Relaxed structures from a DFT study of these cases:
- an O vacancy with added H near the interface of monoclinic HfO2(001) on amorphous SiO2
- an O vacancy near the interface of monoclinic HfO2(001) on amorphous SiO2

They can include metastable forms and reference structures, such as a clean host or a free molecule. Learned potentials proposed many of the starting structures, and made any amorphous part.

A periodic cell (HHf50O177Si39, charge +3), relaxed in r2SCAN:
267
Lattice="11.4649 0 0 0.1224 11.5557 0 0 0 26.6217" pbc="T T T"
O 0.53 4.082 0.027
O 10.469 1.847 0.077
O 2.888 8.641 0.072
O 7.936 8.858 0.115
O 3.426 11.314 0.085
O 1.188 6.735 0.201
O 6.1 4.154 0.282
O 2.769 2.287 0.502
O 0.591 9.308 0.484
O 7.435 0.258 0.618
O 9.65 5.289 0.551
Hf 5.665 11.397 0.629
O 5.489 6.999 0.734
Hf 3.573 6.78 0.879
Hf 9.996 9.021 0.942
Hf 0.765 2.237 1.177
Hf 7.723 4.509 1.191
Hf 4.685 3.188 1.346
Hf 9.113 0.796 1.364
Hf 0.133 5.587 1.548
Hf 2.392 10.094 1.52
Hf 6.825 8.006 1.659
O 1.171 0.31 1.767
O 8.273 2.702 1.788
O 3.587 4.915 1.75
O 5.828 9.73 1.883
O 10.638 7.366 2.006
O 5.459 1.466 2.369
O 10.116 10.706 2.397
O 0.907 3.773 2.523
O 7.746 6.171 2.456
O 3.275 8.354 2.563
O 10.801 1.759 2.718
O 8.609 8.68 2.723
O 6.277 4.048 2.801
O 3.829 10.97 2.784
O 1.637 6.271 2.853
O 3.518 2.851 3.223
O 10.326 5.119 3.233
O 8.126 0.567 3.28
O 1.223 9.73 3.26
O 5.877 7.581 3.493
Hf 7.108 2.296 3.627
Hf 0.316 11.551 3.608
Hf 2.616 4.623 3.663
Hf 9.495 6.967 3.672
Hf 4.817 9.347 3.719
Hf 3.962 1.055 3.999
Hf 10.863 3.356 4.099
Hf 6.31 5.693 4.138
Hf 1.764 7.937 4.101
Hf 8.65 10.314 4.066
O 1.919 0.79 4.408
O 8.848 3.034 4.484
O 4.311 5.387 4.499
O 6.64 10.036 4.458
O 11.216 7.552 4.584
O 5.847 1.307 5.041
O 10.53 10.539 5.047
O 1.291 3.64 5.097
O 8.211 5.923 5.12
O 3.638 8.241 5.168
O 11.123 1.464 5.325
O 6.577 3.769 5.36
O 2.053 6.081 5.445
O 8.929 8.387 5.375
O 4.353 10.724 5.352
O 3.572 2.067 5.914
O 1.355 8.996 5.916
O 10.491 4.392 5.951
O 8.267 11.287 5.954
O 5.962 6.582 6.068
Hf 1.569 1.73 6.233
Hf 8.487 4.021 6.258
Hf 10.844 8.664 6.293
Hf 6.264 10.96 6.27
Hf 3.932 6.361 6.36
Hf 9.893 0.426 6.682
Hf 5.302 2.747 6.677
Hf 0.752 5.083 6.738
Hf 7.708 7.359 6.74
Hf 3.099 9.667 6.718
O 2.119 11.459 7.044
O 8.948 2.223 7.136
O 6.687 9.095 7.095
O 4.372 4.547 7.202
O 11.333 6.893 7.259
O 6.183 1.058 7.675
O 1.633 3.388 7.716
O 10.869 10.295 7.654
O 8.634 5.64 7.782
O 4 7.964 7.787
O 0.079 1.328 7.949
O 7.014 3.608 7.93
O 4.779 10.515 7.947
O 9.345 8.197 8.045
O 2.434 5.928 8.077
O 2.002 9.321 8.515
O 8.856 0.106 8.574
O 4.289 2.462 8.582
O 11.111 4.729 8.651
O 6.641 6.98 8.709
Hf 7.858 1.833 8.882
Hf 3.166 4.138 8.891
Hf 5.671 8.789 8.922
Hf 1.064 11.141 8.859
Hf 10.32 6.577 9.022
Hf 7.221 5.163 9.215
Hf 4.683 0.582 9.287
Hf 9.396 9.845 9.342
Hf 0.066 2.889 9.383
Hf 2.513 7.609 9.409
O 2.682 0.263 9.673
O 7.396 9.55 9.666
O 9.53 2.543 9.883
O 0.59 7.11 9.91
O 5.226 4.915 10.019
O 11.279 10.119 10.219
O 6.578 0.744 10.287
O 1.92 3.148 10.313
H 5.449 4.025 10.347
O 4.435 7.607 10.45
O 0.392 0.998 10.545
O 7.189 3.268 10.518
O 5.113 10.15 10.525
O 2.827 5.48 10.694
O 8.58 5.52 10.694
O 9.792 7.887 10.767
O 4.3 1.629 11.068
O 2.159 8.83 11.124
O 8.959 10.814 11.202
O 11.145 3.913 11.291
Hf 2.276 1.186 11.527
Hf 7.058 10.303 11.599
Hf 9.117 3.602 11.661
Hf 0.204 8.275 11.709
Hf 6.12 2.046 11.841
Hf 4.398 5.939 11.755
Hf 10.738 11.499 11.861
Hf 3.876 9.458 11.977
Hf 1.455 4.513 12.094
O 7.289 8.402 12.102
Hf 8.685 7.019 12.426
O 3.07 11.142 12.355
O 4.991 3.87 12.484
O 1.457 6.813 12.557
O 10.998 9.793 12.725
O 9.628 1.656 12.784
O 2.541 2.859 12.842
O 7.246 0.583 12.901
O 0.723 0.624 13.107
O 7.588 3.014 13.06
O 9.34 4.98 13.139
O 3.93 7.642 13.067
O 5.505 10.444 13.112
O 10.579 7.073 13.264
O 3.193 5.356 13.364
O 4.803 1.547 13.588
Si 4.004 3.053 13.555
Si 8.255 1.644 13.685
O 0.444 4.719 13.737
Si 2.609 6.854 13.695
Si 10.587 5.562 14.053
O 1.587 9.803 14.275
Si 5.187 11.55 14.279
O 8.17 7.029 14.354
Si 0.862 11.299 14.47
O 10.795 11.1 15.009
O 3.886 3.452 15.06
O 2.17 7.387 15.135
O 3.944 10.962 15.073
O 8.216 1.65 15.295
O 6.16 0.232 15.411
O 8.921 9.245 15.533
O 10.382 5.379 15.626
Si 1.544 8.826 15.598
O 1.578 0.428 15.684
Si 8.268 7.758 15.791
O 11.458 8.735 15.995
Si 10.31 9.901 16.02
Si 6.898 1.377 16.281
Si 2.934 11.122 16.324
O 6.009 2.735 16.415
O 6.79 7.85 16.399
Si 4.61 3.575 16.503
O 4.769 5.163 16.72
O 2.423 9.615 16.711
O 9.129 7.048 16.988
Si 10.294 5.939 17.158
O 3.48 0.342 17.547
O 3.546 2.978 17.541
O 10.201 10.512 17.484
O 0.246 6.601 17.561
O 7.202 0.783 17.739
O 4.61 7.702 17.654
Si 6.12 8.311 17.792
Si 4.256 6.135 17.928
O 6.364 9.897 17.858
O 2.683 5.976 18.159
O 10.018 4.813 18.315
Si 3.11 1.687 18.401
O 1.534 1.655 18.708
Si 1.276 6.412 18.799
Si 7.042 11.068 18.752
Si 10.076 10.647 19.089
O 5.094 5.616 19.206
O 6.715 7.683 19.174
O 8.481 10.694 19.409
O 10.739 0.422 19.529
O 1.434 7.79 19.604
O 4.018 1.723 19.713
Si 10.759 4.45 19.756
O 0.691 5.269 19.774
O 10.804 9.397 19.822
Si 0.416 1.503 19.885
O 5.934 11.336 19.888
O 11.091 2.896 19.968
Si 6.217 6.414 20.048
O 7.469 5.464 20.36
Si 0.773 8.972 20.461
O 1.836 10.205 20.458
Si 4.848 0.774 20.717
O 9.866 4.872 21.036
O 1.215 1.068 21.249
O 5.905 1.687 21.516
O 5.493 6.8 21.459
O 3.7 0.021 21.611
Si 8.379 5.007 21.616
Si 2.213 11.289 21.62
O 5.256 4.169 21.957
O 0.554 8.522 22.01
O 7.788 3.584 22.185
Si 6.285 2.985 22.371
Si 5.047 5.673 22.53
O 8.316 6.164 22.776
O 1.711 10.634 23.044
O 3.544 5.791 23.054
Si 0.751 9.341 23.388
O 6.058 2.474 23.906
O 5.975 5.799 23.858
Si 7.365 6.563 24.035
O 10.779 9.79 23.968
O 10.112 0.691 24.307
O 1.678 4.723 24.335
O 7.098 8.13 24.287
O 11.238 2.978 24.384
Si 3.207 5.163 24.51
O 8.27 10.396 24.49
O 3.518 1.404 24.569
O 1.341 8.387 24.565
O 10.66 5.48 24.754
Si 9.8 10.756 24.783
Si 4.79 2.416 24.875
O 4.092 3.862 24.931
Si 0.313 4.359 25.032
Si 11.073 1.609 25.172
Si 7.267 9.398 25.28
O 8.088 5.992 25.395
O 1.105 1.074 25.677
O 3.465 6.215 25.663
O 5.929 10.182 25.705
Si 9.655 6.191 25.787
Si 2.744 1.082 25.954
O 10.117 7.701 26.015
Si 1.388 8.212 26.159
O 5.192 1.811 26.358
O 9.96 10.774 26.414

A periodic cell (HHf50O177Si39, charge +3), relaxed in r2SCAN:
267
Lattice="11.4649 0 0 0.1224 11.5557 0 0 0 26.6217" pbc="T T T"
O 0.53 4.083 0.026
O 10.471 1.85 0.077
O 2.889 8.643 0.07
O 7.936 8.858 0.112
O 3.428 11.318 0.082
O 1.19 6.736 0.199
O 6.103 4.155 0.287
O 2.769 2.29 0.498
O 9.65 5.292 0.55
O 0.593 9.31 0.484
O 7.438 0.263 0.614
Hf 5.669 11.401 0.625
O 5.492 6.998 0.733
Hf 3.576 6.781 0.876
Hf 9.997 9.025 0.937
Hf 0.767 2.24 1.177
Hf 7.725 4.512 1.195
Hf 4.684 3.187 1.342
Hf 9.116 0.8 1.361
Hf 0.134 5.587 1.543
Hf 2.395 10.098 1.515
O 3.588 4.917 1.748
Hf 6.827 8.007 1.657
O 1.174 0.315 1.766
O 8.279 2.708 1.792
O 5.83 9.731 1.879
O 10.641 7.367 2.001
O 5.46 1.47 2.365
O 10.119 10.71 2.394
O 0.906 3.777 2.524
O 7.748 6.172 2.462
O 3.277 8.357 2.557
O 10.802 1.764 2.721
O 8.614 8.682 2.716
O 6.281 4.052 2.811
O 1.639 6.273 2.844
O 3.831 10.973 2.783
O 3.513 2.852 3.212
O 10.327 5.122 3.232
O 8.129 0.573 3.274
O 1.228 9.736 3.259
O 5.877 7.579 3.493
Hf 0.203 0.006 3.611
Hf 7.119 2.303 3.631
Hf 2.609 4.62 3.655
Hf 9.498 6.968 3.662
Hf 4.821 9.35 3.714
Hf 3.964 1.061 3.995
Hf 10.857 3.36 4.109
Hf 6.314 5.693 4.146
Hf 1.758 7.941 4.086
Hf 8.661 10.321 4.054
O 1.926 0.797 4.41
O 6.649 10.034 4.45
O 8.846 3.045 4.497
O 4.31 5.38 4.496
O 11.216 7.561 4.574
O 5.852 1.315 5.034
O 10.54 10.539 5.042
O 1.286 3.641 5.103
O 8.216 5.931 5.128
O 3.63 8.24 5.157
O 11.131 1.466 5.326
O 4.363 10.72 5.35
O 6.587 3.786 5.381
O 2.034 6.078 5.433
O 8.931 8.392 5.366
O 3.578 2.083 5.901
O 1.356 8.984 5.916
O 8.278 11.296 5.933
O 10.487 4.397 5.963
O 5.955 6.607 6.074
Hf 1.577 1.746 6.246
Hf 8.492 4.025 6.293
Hf 3.9 6.363 6.326
Hf 10.851 8.655 6.294
Hf 6.282 10.964 6.259
Hf 9.91 0.414 6.676
Hf 5.307 2.743 6.675
Hf 7.725 7.368 6.71
Hf 3.094 9.67 6.705
Hf 0.758 5.07 6.761
O 2.122 11.456 7.03
O 8.967 2.211 7.132
O 6.695 9.113 7.118
O 4.427 4.585 7.213
O 11.304 6.883 7.26
O 6.189 1.047 7.66
O 1.657 3.399 7.732
O 10.878 10.274 7.651
O 8.528 5.659 7.837
O 4.031 7.95 7.781
O 0.093 1.323 7.946
O 4.757 10.541 7.948
O 7.026 3.548 7.952
O 9.307 8.184 8.046
O 2.444 5.931 8.065
H 5.621 6.619 8.38
O 4.282 2.465 8.547
O 2.023 9.325 8.507
O 8.85 0.064 8.55
O 11.084 4.721 8.642
O 6.484 6.944 8.688
Hf 7.901 1.795 8.891
Hf 3.275 4.188 8.946
Hf 5.62 8.931 8.944
Hf 1.074 11.145 8.861
Hf 10.275 6.556 9.024
Hf 4.679 0.628 9.288
Hf 7.12 4.984 9.339
Hf 0.117 2.899 9.38
Hf 2.497 7.609 9.412
Hf 9.4 9.822 9.354
O 2.684 0.275 9.666
O 7.388 9.504 9.691
O 9.581 2.508 9.879
O 0.566 7.118 9.895
O 5.201 5.005 9.983
O 11.276 10.131 10.209
O 6.575 0.777 10.27
O 1.964 3.179 10.319
O 4.432 7.707 10.431
O 0.412 1.008 10.547
O 7.285 3.241 10.523
O 5.118 10.226 10.536
O 2.81 5.542 10.675
O 8.532 5.525 10.725
O 9.78 7.885 10.759
O 4.292 1.641 11.061
O 2.14 8.833 11.123
O 8.954 10.839 11.183
O 11.172 3.929 11.275
Hf 2.283 1.194 11.537
Hf 7.058 10.33 11.621
Hf 9.162 3.583 11.669
Hf 4.448 5.912 11.668
Hf 0.199 8.262 11.712
Hf 6.104 2.114 11.818
Hf 10.742 11.504 11.853
Hf 3.872 9.451 11.967
Hf 1.482 4.53 12.096
O 7.323 8.441 12.142
O 3.06 11.139 12.344
Hf 8.677 7.01 12.439
O 4.998 3.871 12.493
O 1.461 6.816 12.563
O 10.986 9.792 12.708
O 9.619 1.661 12.779
O 7.224 0.613 12.878
O 2.541 2.861 12.851
O 3.958 7.641 13.033
O 0.713 0.622 13.112
O 7.588 3.037 13.057
O 9.367 4.961 13.141
O 5.497 10.448 13.114
O 3.217 5.348 13.322
O 10.574 7.067 13.264
O 4.8 1.562 13.582
Si 4.003 3.072 13.563
Si 8.236 1.66 13.674
O 0.463 4.715 13.736
Si 2.651 6.848 13.665
Si 10.604 5.552 14.054
Si 5.057 0.012 14.269
O 1.591 9.799 14.26
O 8.153 6.981 14.361
Si 0.855 11.288 14.469
O 10.79 11.07 15.007
O 3.881 3.462 15.07
O 2.216 7.385 15.11
O 3.933 10.991 15.064
O 8.212 1.651 15.284
O 6.156 0.235 15.402
O 8.935 9.198 15.514
O 10.4 5.372 15.627
Si 1.567 8.812 15.577
O 1.558 0.418 15.691
Si 8.261 7.725 15.791
O 11.48 8.704 15.973
Si 10.32 9.858 16.008
Si 6.898 1.376 16.273
Si 2.927 11.124 16.32
O 6.011 2.736 16.414
O 6.786 7.844 16.399
Si 4.615 3.579 16.507
O 4.78 5.164 16.73
O 2.435 9.608 16.694
O 9.114 7.013 16.993
Si 10.293 5.919 17.16
O 3.469 0.34 17.548
O 3.554 2.979 17.547
O 10.2 10.455 17.477
O 0.235 6.595 17.576
O 7.207 0.78 17.73
O 4.607 7.704 17.659
Si 6.118 8.31 17.791
Si 4.254 6.137 17.931
O 6.365 9.896 17.852
O 2.68 5.971 18.151
O 10.021 4.786 18.311
Si 3.109 1.688 18.4
O 1.533 1.671 18.706
Si 7.047 11.066 18.744
Si 1.274 6.394 18.803
Si 10.08 10.624 19.077
O 5.084 5.623 19.217
O 6.715 7.685 19.174
O 8.486 10.69 19.4
O 10.753 0.401 19.494
O 1.431 7.763 19.621
O 4.015 1.717 19.714
Si 10.758 4.429 19.754
O 0.698 5.236 19.768
O 10.803 9.382 19.829
Si 0.414 1.49 19.875
O 5.942 11.337 19.883
O 11.073 2.873 19.98
Si 6.216 6.417 20.049
O 7.468 5.464 20.356
Si 0.772 8.955 20.466
O 1.84 10.183 20.458
Si 4.85 0.767 20.713
O 9.867 4.869 21.03
O 1.213 1.048 21.238
O 5.901 1.683 21.516
O 5.501 6.803 21.464
O 3.702 0.009 21.605
Si 8.379 5.005 21.61
Si 2.216 11.274 21.612
O 5.257 4.169 21.955
O 0.549 8.513 22.017
O 7.788 3.581 22.179
Si 6.285 2.984 22.366
Si 5.049 5.672 22.529
O 8.317 6.16 22.772
O 1.715 10.627 23.041
O 3.546 5.791 23.052
Si 0.752 9.338 23.388
O 6.06 2.475 23.904
O 5.977 5.796 23.859
Si 7.366 6.562 24.03
O 10.783 9.793 23.971
O 10.111 0.694 24.307
O 1.681 4.723 24.336
O 7.099 8.13 24.283
O 11.239 2.98 24.383
Si 3.21 5.164 24.509
O 8.272 10.396 24.487
O 3.518 1.407 24.565
O 1.341 8.385 24.566
O 10.663 5.482 24.753
Si 9.8 10.759 24.781
Si 4.792 2.418 24.871
O 4.095 3.864 24.934
Si 0.315 4.36 25.03
Si 11.074 1.611 25.17
Si 7.268 9.398 25.276
O 8.089 5.994 25.391
O 1.105 1.075 25.675
O 3.467 6.218 25.661
O 5.932 10.184 25.702
Si 9.656 6.193 25.784
Si 2.744 1.085 25.95
O 10.118 7.704 26.012
Si 1.389 8.213 26.158
O 5.194 1.812 26.355
O 9.96 10.777 26.413

A periodic cell (HHf50O177Si39, charge +2, net moment 1 μB), relaxed in r2SCAN:
267
Lattice="11.4649 0 0 0.1224 11.5557 0 0 0 26.6217" pbc="T T T"
O 0.533 4.079 0.038
O 10.479 1.84 0.09
O 2.885 8.641 0.077
O 7.94 8.847 0.117
O 3.437 11.316 0.087
O 1.186 6.731 0.208
O 6.121 4.159 0.292
O 2.773 2.29 0.506
O 9.646 5.289 0.544
O 0.59 9.304 0.498
O 7.444 0.257 0.614
O 5.482 7.008 0.732
Hf 5.673 11.4 0.652
Hf 3.57 6.781 0.902
Hf 9.997 9.015 0.96
Hf 0.772 2.233 1.198
Hf 7.737 4.499 1.216
Hf 9.118 0.788 1.38
Hf 4.7 3.19 1.361
Hf 2.397 10.093 1.531
Hf 0.132 5.583 1.565
Hf 6.826 7.998 1.669
O 1.178 0.309 1.772
O 8.287 2.692 1.8
O 3.597 4.913 1.752
O 5.845 9.732 1.891
O 10.634 7.358 2.01
O 5.462 1.457 2.364
O 10.121 10.695 2.401
O 0.906 3.771 2.534
O 7.745 6.166 2.463
O 3.279 8.35 2.562
O 10.805 1.751 2.732
O 8.611 8.67 2.733
O 6.283 4.035 2.813
O 1.646 6.268 2.849
O 3.838 10.964 2.781
O 3.524 2.852 3.221
O 10.323 5.115 3.237
O 8.127 0.556 3.28
O 1.233 9.73 3.268
O 5.873 7.575 3.489
Hf 0.325 11.552 3.63
Hf 7.125 2.293 3.652
Hf 2.615 4.62 3.679
Hf 9.494 6.965 3.696
Hf 4.823 9.346 3.729
Hf 3.963 1.054 4.006
Hf 10.857 3.353 4.126
Hf 1.763 7.933 4.112
Hf 8.659 10.306 4.082
Hf 6.312 5.69 4.153
O 1.924 0.787 4.41
O 8.848 3.034 4.497
O 4.313 5.388 4.492
O 6.647 10.017 4.469
O 11.219 7.553 4.582
O 5.852 1.307 5.035
O 1.297 3.635 5.102
O 8.211 5.921 5.124
O 10.537 10.541 5.052
O 3.637 8.242 5.163
O 11.133 1.463 5.336
O 4.361 10.72 5.35
O 6.585 3.775 5.372
O 2.053 6.076 5.441
O 8.94 8.379 5.397
O 3.579 2.058 5.898
O 1.354 8.979 5.925
O 8.271 11.301 5.936
O 10.492 4.382 5.962
O 5.956 6.6 6.062
Hf 1.579 1.74 6.26
Hf 8.481 4.045 6.301
Hf 10.848 8.625 6.328
Hf 6.272 10.956 6.28
Hf 3.925 6.359 6.366
Hf 9.901 0.411 6.687
Hf 5.304 2.741 6.681
Hf 3.099 9.659 6.724
Hf 0.764 5.063 6.769
Hf 7.7 7.341 6.779
O 2.128 11.452 7.048
O 8.96 2.226 7.135
O 6.723 9.121 7.132
O 4.376 4.541 7.166
O 11.3 6.857 7.26
O 6.198 1.052 7.666
O 1.641 3.369 7.725
O 10.864 10.279 7.658
O 8.575 5.635 7.788
O 3.996 7.963 7.78
O 4.776 10.517 7.935
O 0.085 1.301 7.952
O 6.999 3.608 7.958
O 2.44 5.921 8.069
O 9.341 8.183 8.081
O 8.812 0.071 8.545
O 4.261 2.431 8.534
O 1.992 9.304 8.512
O 11.113 4.71 8.643
O 6.647 7.012 8.712
Hf 7.897 1.854 8.87
Hf 5.66 8.794 8.931
Hf 1.071 11.123 8.864
Hf 3.313 4.198 8.962
Hf 10.237 6.516 9.056
Hf 4.673 0.598 9.264
Hf 7.07 5.146 9.329
Hf 0.151 2.892 9.362
Hf 2.486 7.575 9.421
Hf 9.384 9.836 9.356
O 2.69 0.247 9.677
O 7.396 9.493 9.781
O 9.611 2.463 9.87
O 5.109 4.91 9.916
O 0.519 7.128 9.926
O 11.254 10.123 10.22
O 6.576 0.793 10.271
O 1.997 3.171 10.316
O 4.419 7.706 10.419
O 0.437 0.996 10.547
O 7.308 3.279 10.507
O 8.785 5.481 10.54
O 5.114 10.222 10.506
O 2.81 5.577 10.662
O 9.702 7.919 10.821
O 4.311 1.631 11.059
O 2.122 8.857 11.116
O 8.954 10.908 11.181
O 11.211 3.905 11.261
Hf 2.303 1.196 11.53
Hf 7.017 10.555 11.522
Hf 9.191 3.587 11.588
Hf 4.562 5.917 11.651
Hf 0.176 8.284 11.72
Hf 6.103 2.221 11.791
Hf 10.75 11.529 11.849
Hf 3.856 9.461 11.92
Hf 1.528 4.553 12.048
Hf 8.659 6.912 12.361
O 7.347 8.618 12.358
O 3.085 11.156 12.375
O 4.986 3.862 12.515
O 1.461 6.876 12.588
O 10.989 9.825 12.727
O 9.627 1.677 12.78
O 2.534 2.87 12.846
O 7.202 0.699 12.854
O 7.609 3.1 13.035
O 3.999 7.689 13.025
O 0.717 0.637 13.119
O 9.365 4.969 13.093
O 5.531 10.467 13.091
O 10.539 7.048 13.234
H 6.967 8.578 13.249
O 3.25 5.384 13.294
O 4.78 1.568 13.6
Si 3.984 3.066 13.569
Si 2.692 6.881 13.637
Si 8.238 1.726 13.651
O 0.487 4.727 13.697
Si 10.62 5.537 14.005
Si 5.06 0.021 14.247
O 8.094 7.029 14.3
O 1.609 9.808 14.259
Si 0.872 11.295 14.464
O 10.824 11.071 15.048
O 3.845 3.475 15.074
O 2.276 7.401 15.105
O 3.973 10.954 15.074
O 8.201 1.696 15.265
O 6.176 0.236 15.374
O 8.961 9.179 15.504
O 10.386 5.339 15.578
Si 1.596 8.811 15.563
O 1.6 0.433 15.668
Si 8.262 7.715 15.755
O 11.506 8.676 15.954
Si 10.349 9.832 16.004
Si 6.893 1.388 16.246
Si 2.949 11.123 16.308
O 5.986 2.734 16.403
O 6.792 7.868 16.377
Si 4.595 3.584 16.498
O 4.776 5.168 16.726
O 2.434 9.619 16.699
O 9.092 6.963 16.945
Si 10.28 5.878 17.112
O 3.485 0.349 17.537
O 0.21 6.568 17.543
O 10.21 10.388 17.49
O 3.541 2.993 17.552
O 4.605 7.711 17.631
O 7.206 0.788 17.705
Si 6.114 8.318 17.77
O 6.353 9.904 17.842
Si 4.239 6.149 17.913
O 2.663 5.992 18.127
O 10.011 4.747 18.268
Si 3.103 1.69 18.389
O 1.524 1.655 18.687
Si 7.038 11.081 18.722
Si 1.246 6.386 18.773
Si 10.068 10.606 19.078
O 5.051 5.641 19.211
O 6.702 7.686 19.155
O 8.472 10.696 19.384
O 10.744 0.389 19.473
O 1.379 7.753 19.602
O 3.994 1.725 19.713
Si 10.742 4.409 19.72
O 0.681 5.218 19.732
Si 0.407 1.474 19.857
O 10.77 9.381 19.874
O 5.935 11.36 19.863
O 11.064 2.857 19.964
Si 6.194 6.424 20.038
O 7.443 5.463 20.333
Si 0.75 8.939 20.477
O 1.826 10.161 20.452
Si 4.836 0.774 20.704
O 9.843 4.861 20.986
O 1.204 1.03 21.219
O 5.879 1.691 21.515
O 5.488 6.81 21.457
Si 8.362 5.008 21.585
Si 2.207 11.257 21.601
O 3.815 11.551 21.584
O 5.245 4.179 21.956
O 0.556 8.491 22.027
O 7.773 3.586 22.16
Si 6.271 2.99 22.367
Si 5.045 5.683 22.534
O 8.313 6.173 22.736
O 1.711 10.615 23.032
O 3.547 5.805 23.067
Si 0.749 9.328 23.397
O 5.99 5.809 23.847
O 6.06 2.478 23.901
Si 7.38 6.576 24.014
O 10.777 9.791 23.961
O 10.121 0.688 24.318
O 1.692 4.703 24.343
O 7.108 8.141 24.275
O 11.24 2.976 24.398
Si 3.214 5.168 24.525
O 8.275 10.399 24.497
O 3.524 1.415 24.576
O 1.338 8.386 24.578
O 10.682 5.485 24.757
Si 9.804 10.754 24.793
Si 4.799 2.422 24.884
O 4.114 3.874 24.93
Si 0.323 4.354 25.046
Si 11.082 1.606 25.188
Si 7.271 9.399 25.29
O 8.112 6 25.357
O 1.115 1.066 25.676
O 3.46 6.221 25.675
O 5.935 10.182 25.714
Si 9.668 6.196 25.784
Si 2.752 1.085 25.963
O 10.128 7.706 26.014
Si 1.385 8.209 26.174
O 5.204 1.818 26.362
O 9.968 10.765 26.419
